Formula & Symmetry & Case & Functional & Remark & Result \\
\hline
monoclinic HZO & Pc, no. 7 & Ge-for-Hf substitution, ordered alloy, ground-state structure in each charge state & HSE & the supercell may bias an open shell's anisotropy; not checked against measurements & lowest of the three principal elastic dipole components, charge +1, Fermi level pinned to the VBM (positive = lattice dilation) -5.4 eV; intermediate principal value of the force dipole tensor (elastic dipole, positive for dilation of the crystal) in the +1 charge state, EF at the valence band top -0.3 eV; maximum eigenvalue of the elastic dipole tensor Pij for q = +1 and EF = E_VBM (positive = expansive) 5.9 eV \\
Mg-doped polar orthorhombic HfO₂ (Pca2₁) with Mg on 3.12% of cation sites and charge-compensating vacancies on 1.56% of O sites & - & epitaxially strained to the (111) plane of the polar phase at -2% biaxial strain, in its own lowest-energy orientation, single Hf₃₁MgO₆₃ SQS & GGA-PBEsol & not checked against measurements & calculated band gap (counting any defect levels) 3.8 eV \\
Yb-doped polar orthorhombic Hf₀.₅Zr₀.₅O₂ (Pca2₁) with Yb on 18.8% of cation sites and charge-compensating vacancies on 4.69% of O sites & - & fully relaxed, one Hf₁₃Zr₁₃Yb₆O₆₁ special quasirandom structure (SQS), single-domain, x_1 along the long axis and x_3 along P, with P referenced to fluorite & HSE & not checked against measurements; the polar phase is strongly distorted & elastic tensor component C11 346 GPa; elastic tensor component C22 390 GPa; elastic tensor component C33 391 GPa; elastic tensor component C23 132 GPa; elastic tensor component C13 109 GPa; elastic tensor component C12 129 GPa \\
C substituting for Se in freestanding pentagonal-structured monolayer PdSe₂ & - & - & rev-vdW-DF2 & a lower bound, as the guest's own compounds aren't counted; not checked against measurements & formation energy in the neutral charge state in the Se-rich limit, with C referenced to graphite 3.07 eV; formation energy in the neutral charge state in the Pd-rich limit, with C referenced to graphite 2.88 eV \\